## Ti3SiN (Cmcm), neutral vacant Si site (Va_Si), Si-rich
DFT (r2SCAN) results
defect formation enthalpy ΔHf: 3.41 eV

## ScGe (Cmcm), neutral vacant Ge site (Va_Ge), Ge-rich
DFT (r2SCAN) results
defect formation enthalpy ΔHf: 2.39 eV

## Ga2Co3La (P6/mmm), neutral vacant Co site (Va_Co), site 6l at 0.18 0.36 0, Co-rich
DFT (r2SCAN) results
defect formation enthalpy ΔHf: 0.22 eV

## CdHgMg2S4 (I-42m), neutral vacant S site (Va_S), S-rich
DFT (r2SCAN) results
defect formation enthalpy ΔHf: 2.65 eV

## La3CrWO6S3 (P63/m), neutral O vacancy, O-rich
DFT (r2SCAN) results
defect formation enthalpy ΔHf: 5.32 eV

## Ba3Si6O9N4 (P3), neutral vacant Ba site (Va_Ba), site 1c at 2/3 1/3 0.19, Ba-rich
DFT (r2SCAN) results
defect formation enthalpy ΔHf: 10.05 eV

## antiperovskite La3InN (Pm-3m), neutral In vacancy, In-rich
r2SCAN+rVV10 results
defect formation enthalpy ΔHf: 3.96 eV

## thortveitite (Sc2Si2O7) (C2/m), neutral O vacancy, site 2c at 0 0 0.5, O-rich
DFT (r2SCAN) results
defect formation enthalpy ΔHf: 5.58 eV

## Sn2IrCa (Cmcm), neutral vacant Ir site (Va_Ir), Ir-rich
DFT (r2SCAN) results
defect formation enthalpy ΔHf: 1.78 eV

## Zr2Ge (P-62m), neutral Ge vacancy, site 1a at 0 0 0, Ge-rich
DFT (r2SCAN) results
defect formation enthalpy ΔHf: 3.66 eV

## NbTi7N8 (Fm-3m), neutral vacant N site (Va_N), site 24e at 0.25 0 0, N-rich
DFT (r2SCAN) results
defect formation enthalpy ΔHf: 2.73 eV

## AlGaN2 (Pmc2_1), neutral vacant Ga site (Va_Ga), Ga-rich
DFT (r2SCAN) results
defect formation enthalpy ΔHf: 7.52 eV

## EuSnP (P4/nmm), neutral P vacancy, P-rich
r2SCAN+rVV10 results
defect formation enthalpy ΔHf: 1.81 eV

## FeCaO2 (P-42_1m), neutral vacant O site (Va_O), O-rich
r2SCAN+U results
defect formation enthalpy ΔHf: 5.73 eV

## double perovskite WFeLaNaO6, neutral vacant La site (Va_La), La-rich
r2SCAN+U results
defect formation enthalpy ΔHf: 7.74 eV

## C15 Ru2La, neutral vacant Ru site (Va_Ru), Ru-rich
DFT (r2SCAN) results
defect formation enthalpy ΔHf: 0.77 eV

## MgCu4Sn-type Ni4MgLa, neutral vacant Mg site (Va_Mg), Mg-rich
DFT (r2SCAN) results
defect formation enthalpy ΔHf: 0.46 eV

## Co3B2O6 (Pnnm), neutral vacant O site (Va_O), site 8h at 0.2 0.71 0.36, O-rich
r2SCAN+U results
defect formation enthalpy ΔHf: 6.09 eV

## HoKRb2F6 (P2_1/c), neutral vacant K site (Va_K), K-rich
DFT (r2SCAN) results
defect formation enthalpy ΔHf: 7.49 eV

## LaCo2AsN (Cmcm), neutral La vacancy, La-rich
DFT (r2SCAN) results
defect formation enthalpy ΔHf: 4.62 eV

## Ni3C (R-3c), neutral Ni vacancy, Ni-rich
DFT (r2SCAN) results
defect formation enthalpy ΔHf: 1.49 eV

## rock salt SnAs, neutral vacant As site (Va_As), As-rich
DFT (r2SCAN) results
defect formation enthalpy ΔHf: 0.98 eV

## Bi2ZnBa (I4/mmm), neutral vacant Bi site (Va_Bi), site 4c at 0 0.5 0, Bi-rich
r2SCAN+rVV10 results
defect formation enthalpy ΔHf: 1.06 eV

## infinite-layer CuCaO2, neutral vacant Ca site (Va_Ca), Ca-rich
DFT (r2SCAN) results
defect formation enthalpy ΔHf: 7.25 eV

## A15 Mo3Ge (Pm-3n), neutral Mo vacancy, Mo-rich
DFT (r2SCAN) results
defect formation enthalpy ΔHf: 1.92 eV

## InNbTe2O8 (Pca2_1), neutral vacant Te site (Va_Te), site 4a at 0.21 0.75 0.15, Te-rich
DFT (r2SCAN) results
defect formation enthalpy ΔHf: 5.71 eV

## Sc7CBr12 (R3), neutral vacant Sc site (Va_Sc), site 3a at 0 0 0, Sc-rich
r2SCAN+rVV10 results
defect formation enthalpy ΔHf: 0.94 eV

## NaLaS2O8 (P-1), neutral vacant La site (Va_La), La-rich
DFT (r2SCAN) results
defect formation enthalpy ΔHf: 16.13 eV

## VLiS2 (P-3m1), neutral vacant S site (Va_S), S-rich
DFT (r2SCAN) results
defect formation enthalpy ΔHf: 2.46 eV

## Dy2O2S (P-3m1), neutral vacant S site (Va_S), S-rich
DFT (r2SCAN) results
defect formation enthalpy ΔHf: 5.16 eV

## Li3Cu2O4 (C2/m), neutral O vacancy, site 4i at 0.44 0 0.16, O-rich
DFT (r2SCAN) results
remark: Another defect let the crystal relax to a form that is 2 meV per atom lower, so the crystal may be unstable, though in a metal so small a gain may come from the sampling of k-points
defect formation enthalpy ΔHf: 2.33 eV

## Cu2GeS3 (Imm2), neutral vacant Cu site (Va_Cu), Cu-rich
DFT (r2SCAN) results
defect formation enthalpy ΔHf: 0.50 eV